DFT results

## trigonal Na2LuS2 (space group P-3m1)
r2SCAN meta-GGA results
width of the clear window above the lowest plasmon: 2.04 eV
width of the hyperbolic range of photon energy: 1.00 eV
chroma C*: 14
lightness L*: 39
redness a*: 1
yellowness b*: -14

## tetragonal LaSe2 (space group P4/nmm)
r2SCAN meta-GGA results
width of the clear window above the lowest plasmon: 0.00 eV
width of the hyperbolic range of photon energy: 1.67 eV
chroma C*: 26
lightness L*: 54
redness a*: 26
yellowness b*: 3